DFT results

We ran r2SCAN+U on a chemically disordered alloy of Rh0.25Mo0.75O2 (P42/mnm) and found that its avg. NN spacing (Mo–O) is 2.02 Å and its avg. NN spacing (Rh–O) is 2.02 Å.

When a chemically disordered alloy of Ge0.625V0.375O2 (P42/mnm) is calculated with r2SCAN+U, the avg. NN spacing (V–O) is 1.92 Å and the avg. NN spacing (Ge–O) is 1.89 Å.

We ran DFT-r2SCAN on a random alloy of Cu2Cd0.5Mg0.5SiSe4 (Pmn21) and found that its avg. NN spacing (Cd–Se) is 2.66 Å and its avg. NN spacing (Mg–Se) is 2.60 Å.

When a random alloy of Sc0.75Ti0.25Te (P63/mmc) is calculated with r2SCAN+rVV10, the avg. NN spacing (Sc–Te) is 2.93 Å and the avg. NN spacing (Ti–Te) is 2.90 Å.

We ran DFT-r2SCAN on a chemically disordered alloy of Sc2S0.35Se2.65 (Fddd) and found that its avg. NN spacing (Sc–S) is 2.61 Å and its avg. NN spacing (Sc–Se) is 2.70 Å.

When a chemically disordered alloy of AgInS1.8Te0.2 (I-42d) is calculated with r2SCAN+rVV10, the avg. NN spacing (Ag–Te) is 2.79 Å, the avg. NN spacing (Ag–S) is 2.55 Å, the avg. NN spacing (In–Te) is 2.75 Å and the avg. NN spacing (In–S) is 2.48 Å.

When a random alloy of BiFe0.125Al0.875O3 (R3c) is calculated with r2SCAN+U, the avg. NN spacing (Fe–O) is 2.01 Å and the avg. NN spacing (Al–O) is 1.93 Å.

When a random alloy of Zr5Si1.5Ir1.5 (P63/mcm) is calculated with DFT-r2SCAN, the avg. NN spacing (Zr–Si) is 2.87 Å, the avg. NN spacing (Zr–Ir) is 2.87 Å, the average Si–Si nearest-neighbor distance is 3.36 Å, the avg. NN spacing (Si–Ir) is 3.36 Å and the average Ir–Ir nearest-neighbor distance is 3.12 Å.

When a chemically disordered alloy of MoTe1.767S0.233 (P63/mmc) is calculated with r2SCAN+rVV10, the avg. NN spacing (Mo–S) is 2.42 Å and the avg. NN spacing (Mo–Te) is 2.72 Å.

When a chemically disordered alloy of Zn0.114Hg0.886Te (F-43m) is calculated with r2SCAN+rVV10, the avg. NN spacing (Hg–Te) is 2.82 Å and the avg. NN spacing (Zn–Te) is 2.65 Å.

When a chemically disordered alloy of Co0.508Ir0.492 (Fm-3m) is calculated with DFT-r2SCAN, the average Ir–Ir nearest-neighbor distance is 2.65 Å, the avg. NN spacing (Ir–Co) is 2.63 Å and the average Co–Co nearest-neighbor distance is 2.58 Å.

We ran DFT-r2SCAN on a chemically disordered alloy of Hf0.25Zr0.75CuSi2 (P4/nmm) and found that its avg. NN spacing (Zr–Cu) is 3.03 Å, its avg. NN spacing (Zr–Si) is 2.79 Å, its avg. NN spacing (Hf–Cu) is 3.02 Å and its avg. NN spacing (Hf–Si) is 2.77 Å.

When a random alloy of Bi1.467As0.533Te3 (R-3m) is calculated with r2SCAN+rVV10, the avg. NN spacing (Bi–Te) is 3.15 Å and the avg. NN spacing (As–Te) is 3.00 Å.

When a chemically disordered alloy of Cu0.267Ag0.733GaO2 (R-3m) is calculated with DFT-r2SCAN, the avg. NN spacing (Ag–O) is 2.08 Å and the avg. NN spacing (Cu–O) is 1.91 Å.

When a chemically disordered alloy of ZnSi0.375Sn0.625As2 (I-42d) is calculated with r2SCAN+rVV10, the avg. NN spacing (Sn–As) is 2.60 Å and the avg. NN spacing (Si–As) is 2.38 Å.

We ran DFT-r2SCAN on a chemically disordered alloy of Au3In0.75Sc0.25 (Pmmn) and found that its avg. NN spacing (Au–In) is 2.96 Å and its avg. NN spacing (Au–Sc) is 2.93 Å.